Calculated properties

MACE-MPA-0 (machine-learned potential) predicts that Y<sub>3</sub>Sc<sub>2</sub>AlN<sub>6</sub> (P3m1, No. 156) has a volume of 12.6 Å³ per atom.